{"compound": "borophosphosilicate glass with three B and two P to 14 Si (modelled as Si28B6P4O75)", "system": "reaction P-O + H2S → P-SH + H-O of one molecule with one P-O bond, lowest found in a search over such bonds", "method": "PBE0-D3(BJ) on r2SCAN+rVV10 geometries", "remark": "the same calculation in r2SCAN+rVV10 missed its lab check on reaction energies; the glass is a bond-switching model", "reaction energy relative to the gas-phase molecule and the pristine glass (negative = exothermic) [eV]": -0.08}
{"compound": "amorphous In-Ga-Zn oxide (In:Ga:Zn = 5:1:3)", "system": "In atom (bonded to 5 O and 1 H; to 6 O without the defect; 1.93 Å from the defect) at interstitial H (charge -1; as H on metal; nearest metals In at 1.8 Å, In at 1.9 Å, Zn at 2.8 Å, Ga at 2.9 Å and Zn at 3.2 Å)", "method": "LAK on r2SCAN geometries", "remark": "such values missed their lab check, which had only other elements; a learned potential made the glass; usually not the lowest form at this charge", "¹¹⁵In nuclear quadrupole coupling constant (C_Q) [MHz]": 170}
{"compound": "wurtzite AlN", "space_group": "P63mc", "system": "C–Hf complex (CN–HfAl), lowest formation energy configuration for each q", "method": "r2SCAN", "remark": "not checked against measurements", "algebraically smallest eigenvalue of Pij, the elastic dipole tensor, in the -1 charge state with EF at the valence-band edge (positive if the crystal expands) [eV]": 8.0, "intermediate principal component of the defect elastic dipole in charge state -1, Fermi energy at the valence-band maximum, positive for a defect that expands the host [eV]": 22.7, "maximum eigenvalue of the elastic dipole tensor Pij for q = -1 and EF = E_VBM (positive = expansive) [eV]": 23.8}
{"compound": "first transition state in the aqueous cleavage of the Ge-Ge bond of Ge(GeH3)(OH)2-GeH3 (a cluster model of germanium) by HF2⁻", "system": "no further explicit waters, etchant at 1 mol/L, associative path; at this point: Ge-F forms", "method": "B3LYP-D4/C-PCM", "Ge–Ge distance to the leaving group [Å]": 2.438, "imaginary frequency (absolute value) [cm-1]": 89, "length of the partially formed Ge-F bond [Å]": 2.522, "∠(incoming group···central atom–leaving group) [deg]": 80}
{"compound": "amorphous multicomponent oxide with In, Ga and Zn cations in a mole ratio of 2:1:3", "system": "O atom (bonded to 1 Ga and 2 Zn at 1.82 to 1.93 Å), quenched, defect-free, sample ID 5", "method": "HSE06 on r2SCAN geometries", "remark": "such values missed their lab check; a learned potential made the glass", "¹⁷O quadrupole coupling C_Q (eQV_zz/h) [MHz]": 5.03}
{"compound": "aqueous reaction CH3C(O)OOH + H10Si5 (SMILES [SiH2]1[SiH2][SiH2][SiH2][SiH2]1) → CH3COOH + H10OSi5 (SMILES O1[SiH2][SiH2][SiH2][SiH2][SiH2]1)", "system": "pure water as a continuum only, non-dissociated solutes at 1 mol/L", "method": "ωB97M-V/C-PCM//B3LYP-D4", "remark": "checked against only a few measurements", "free energy of reaction ΔGr (T = 25 °C) [kJ mol⁻¹]": -490.9}
{"compound": "amorphous GaZnO_x (Ga/Zn = 1/1)", "system": "O atom (neighbours Ga at 1.82 Å (which has 4 O), Zn at 1.93 Å (4 O), Zn at 1.97 Å (3 O); 3.02 Å from the defect) at interstitial H (charge -1; as H on metal; nearest metals Zn at 1.6 Å, Zn at 1.8 Å, Ga at 2.8 Å, Zn at 2.9 Å and Zn at 2.9 Å)", "method": "LAK ΔSCF on r2SCAN geometries", "remark": "not checked against measurements; a learned potential made the glass; usually not the lowest form at this charge; without the cell's charged background, about 0.2 eV higher per unit of positive charge", "O 1s XPS binding energy shift vs. the mean over O atoms in the defect-free film [eV]": -0.61}
{"compound": "interstitial C at the Σ9 (221)[1-10] symmetric tilt grain boundary in fluorite CoSi2", "system": "solute coverage of one atom per 1.27 nm²", "method": "r2SCAN", "remark": "not checked against measurements; it's nearly two separate defects in one place; on the faces it's nearly two separate defects", "Rice-Wang change in work of separation per solute atom, solute at its most stable site on either fracture surface (negative if embrittling) [eV]": -1.30, "ΔW_sep (solute at its lowest-energy fracture-surface site) [J/m^2]": -0.16, "free-surface segregation energy from its most stable form, which pushes one Co off its site into an interstice, in bulk CoSi2 (negative if bound) (solute at its most stable site on either fracture surface) [eV]": -1.76}
{"compound": "the gas-phase ligand exchange TaH3(CH3O)2 + AlH3 → TaH4(CH3O) + AlH2(CH3O)", "method": "ωB97X-D3(BJ)", "entropy of the singlet transition state relative to the separated reactants at 298 K and 1 bar [J/(mol K)]": -171.3, "ZPVE term in the enthalpy barrier for the singlet channel with respect to infinitely separated reactants [kJ mol⁻¹]": 15.5}
{"compound": "Si", "space_group": "Fd-3m", "system": "Pt_Si at the vacancy-type Frank partial, Burgers vector 1/3⟨111⟩, line along ⟨110⟩, fault plane (111), core structure: 5/7 ring, with every atom fourfold, one defect per 15.4 Å of line", "method": "r2SCAN", "shortest interatomic distance to Pt at the core in charge state 0 [Å]": 2.37, "Löwdin Q(Pt), core site, charge state 0 [e]": 0.49, "distance r from the core center, most stable site, charge state 0 [Å]": 0.3, "excess Voronoi cell volume in the defect-free core at its preferred segregation site (charge state 0) [%]": -3.4}
{"compound": "reactant complex of the gas-phase ligand exchange Ru(EtCp)(dmpd) + AlCl3 → Ru(dmpd)Cl + Al(EtCp)Cl2", "system": "singlet; dmpd: 2,4-dimethylpentadienyl", "method": "ωB97M-V//ωB97X-D3(BJ)", "remark": "not checked against measurements", "enthalpy relative to the separated reactants at 298 K [kJ mol⁻¹]": -134.1}
{"compound": "H_1 on Ru(10-10)", "method": "RPBE", "remark": "the same calculation in r2SCAN+rVV10 missed its lab check on barriers; the program warned about an electronic state; the slab's magnetism may be an artefact", "hopping barrier along the easiest diffusion direction [eV]": 0.123}
{"compound": "interfacial Co in the Ir(111)/N-TaN(0001) coincidence interface (N-terminated TaN, WC structure type)", "system": "one solute per 1.02 nm² of interface, lattice-matched at 16:13 surface cells with a 13.9° twist, mismatch strain of 2.7% and 2.7% taken up by TaN", "method": "r2SCAN", "remark": "this method missed its lab check; an idealized interface, with no sites tried inside the TaN; the fracture surfaces are metastable", "change in Griffith work of interfacial separation per solute atom (Rice-Wang, negative if embrittling), solute on the TaN fracture surface [eV]": 0.50, "segregation-induced change in W_sep per unit area (solute staying on the TaN fracture surface) [J/m^2]": 0.08}
{"compound": "clean (110) surface of copper", "system": "one impact of a neutral 25 eV Ar atom, 0 K slab, normal-incidence trajectory whose line lies 1.25 Å from one Cu at the top and 1.01 Å from another Cu 1.1 Å under the top", "method": "r2SCAN molecular dynamics", "remark": "one trajectory, not a mean", "final kinetic energy of the remaining atoms after 205 fs [eV]": 6.96, "rise in the system's potential energy when the run ends at 205 fs [eV]": 9.04, "heat carried away to the surrounding material via damping during the entire 205 fs simulation [eV]": 6.01}
{"compound": "ZrSiO4", "space_group": "I41/amd", "system": "Al on Si's site next to a vacancy of O, charge +2, spin 1/2, about C1 symmetry, nucleus: O with 1 Si at 1.62 Å and 2 Zr at 2.14 to 2.28 Å, 2.61 Å from the atom with the most spin", "method": "HSE06", "spin-up minus spin-down p occupation in the atom's PAW sphere [electrons]": 0.026}
{"compound": "baddeleyite (ZrO2)", "system": "W substitutional on Zr (WZr), charge -1, spin 3/2, about C1 symmetry, nucleus: Zr with 7 O at 2.05 to 2.27 Å, 3.18 Å from the atom with the most spin", "method": "HSE06", "remark": "hardly checked against measurements for such a metal; the isotropic part is numerically unsure by about 3 MHz; the isotropic part lacks core polarization", "zirconium-91 principal hyperfine coupling (smallest in magnitude) [MHz]": -3.53, "⁹¹Zr principal hyperfine coupling constant of intermediate magnitude [MHz]": -3.74, "A(⁹¹Zr) principal value (largest in magnitude) [MHz]": -4.32}
{"compound": "4H-SiC", "space_group": "P63mc", "system": "Ga on Si's site next to a vacancy of C, 4H polytype, charge +1, on the C site with 4 Si at 1.89 Å and the Si site with 4 C at 1.89 to 1.90 Å, atom: Ga with 3 C at 1.97 Å, part of the defect", "method": "PBEsol ΔSCF on r2SCAN geometries", "remark": "such values missed their lab check, which had only other elements", "Ga 2p binding energy minus that of gallium substituting for silicon in charge state -1 [eV]": 1.33}
{"compound": "Mn in place of Al at the RuAl(110) / TaN(0001) (WC-type, Ta-terminated) coincidence interface", "system": "one solute per 1.51 nm² of interface, lattice-matched at 6:10 surface cells with a 24.7° twist, mismatch strain of 1.6% and -0.5% taken up by TaN", "method": "RPBE", "remark": "not checked against measurements; an idealized interface, with no sites tried inside the TaN", "segregation energy at the most stable site, relative to a substitutional site in bulk RuAl (negative = favorable segregation) [eV]": -0.07}
{"compound": "the reaction SiH3OCH(CH3)2* → CH3CH(CH3)O* + SiH3* on Si/Ti-terminated Ti5Si3(0001)", "method": "optB88-vdW//rev-vdW-DF2", "remark": "the same calculation in rev-vdW-DF2 missed its lab check; the program warned about an electronic state; the barrier may be too low, as DFT didn't follow the whole path; it probably has a faster way to split", "barrier height from the adsorbed reactant to the transition state [eV]": 0.32, "transition-state energy referenced to the vapour-phase reactant [eV]": -2.62}
{"compound": "Ni(CH2CHCH2)Cp adsorbed on Ni/Si-terminated NiSi(111) precovered with 7.8 Ni per nm²", "system": "supercell area of 1.16 nm²", "method": "rev-vdW-DF2", "q_ads (Bader) [e]": -0.72, "ΔΦ_ads [eV]": -0.84, "largest harmonic frequency of the adsorbed species [cm-1]": 3111}
{"compound": "SiCl4 adsorbed on Si-terminated PtSi(011) (axes b < a < c) precovered with 3.8 PF3 per nm²", "system": "supercell area of 1.58 nm²", "method": "rev-vdW-DF2", "remark": "this method missed its lab check on clean surfaces; the layer has a lower arrangement that the search missed", "energy of adsorption (negative = exothermic) [eV]": -0.35, "weakening of adsorption relative to the clean surface (positive if weaker) [eV]": 0.04}
{"compound": "bare (100) face of Si0.5Ge0.5 reconstructed into a p(2×2) pattern of tilted dimers", "system": "one impact of a neutral 50 eV Ar atom, incidence along the surface normal, lateral distance 0.68 Å to the Ge atom 4.4 Å below the top and 1.25 Å to the Si atom 5.8 Å below the top, slab temperature 0 K", "method": "r2SCAN molecular dynamics", "remark": "not checked against measurements; the slab is thin for this impact; one trajectory, not a mean", "kinetic energy of the Ge ejected from the back [eV]": 10.50, "exit angle of the Ge ejected from the back (from the normal) [degrees]": 14}
{"compound": "amorphous In-Ga-Zn oxide (In:Ga:Zn = 1:4:1)", "system": "Ga atom (bonded to 4 O; 3.89 Å from the defect) at an O vacancy (charge 0; the missing O was bonded to 3 Ga; nearest metals Ga at 1.2 Å, Ga at 1.7 Å, Ga at 3.0 Å, Zn at 3.1 Å and Ga at 3.5 Å)", "method": "HSE06 on r2SCAN geometries", "remark": "such values missed their lab check; a learned potential made the glass", "⁷¹Ga quadrupolar coupling constant C_Q [MHz]": -12.4}
{"compound": "amorphous-phase InGaZnO4", "system": "O atom (bonded to 1 In, 1 Ga and 2 Zn; 2.63 Å from the defect) at an O vacancy with one H 3.5 Å away (charge -1; as H on metal; the missing O was bonded to 3 In and 1 Zn; the metals nearest to the vacant site are Zn at 1.5 Å, Zn at 1.7 Å, Zn at 1.8 Å, Zn at 2.4 Å and Zn at 3.2 Å)", "method": "r2SCAN", "remark": "not checked against measurements; a learned potential made the glass; metals trap two of the electrons, and in HSE06 such forms are almost never as stable as charge +1; includes a lasting rearrangement of the glass; without the cell's charged background, about 0.2 eV higher per unit of positive charge; with the core hole its sign may differ", "initial-state O 1s core-level binding energy shift relative to the O average in the defect-free film [eV]": 0.37, "initial-state oxygen 1s core-electron binding energy minus that of the same atom without the defect [eV]": 0.16}